| crystal | space group | functional | result |
|---|---|---|---|
| MnAsO₂ | P1̄ | r²SCAN | mean spins with what they induce (Mn) 4.02 μB |
| RuIr₃O₈ | Immm | r²SCAN | log moment slope with log volume 8.10; hydrostatic bulk modulus 283 GPa |
| C₁₄H₁₂CuN₆NiO₂ | C2/c | r2SCAN+rVV10 | electron density of states mass 11 m_e; effective density of conduction states at 300 K 9.4e+20 per cm³; distance to the next conduction band of its spin 0.00 eV; distance to the conduction bottom of the other spin 0.64 eV; hole mass 4.2 m_e; hole density of states mass 6.3 m_e |
| Sc₄SiCSb | Cmcm | r²SCAN | electrons per atom (filled shells, Sb 5s) 1.6; band centre from the Fermi level (filled shells, Sb 5s) -10.28 eV; electrons per atom (filled shells, Sb 5p) 4.0; band centre from the Fermi level (filled shells, Sb 5p) -3.49 eV |
| TiMn₃Pd₁₂ | P4/mmm | r²SCAN | mean Bader charge (Ti) 1.60 e; mean Bader charge (Mn) 0.96 e; mean Bader charge (Pd) -0.37 e |
| Sr₂LaAg₃ | Cmmm | r²SCAN | unscreened plasma energy of free electrons 3.52 eV; least unscreened plasma energy over polarisations 3.12 eV; lowest plasmon 10.50 eV; plasmonic quality −ε1/ε2 at 633 nm 0.35; sunlight absorbed by an opaque piece 41 %; daylight through a 10 nm film 48 % |
| Ta4MnFe3 | P4/mmm | r²SCAN | nearest neighbours (Ta–Fe) 2.64 Å; nearest neighbours (Ta–Mn) 2.64 Å |
| LiAgHgI4 | I-4 | r2SCAN+rVV10 | bulk over shear modulus 3.04; longitudinal sound speed 2.12 km/s; transverse sound speed 1.01 km/s; mean sound speed 1.14 km/s; Debye temperature 103 K; minimum lattice thermal conductivity 0.21 W/(m K) |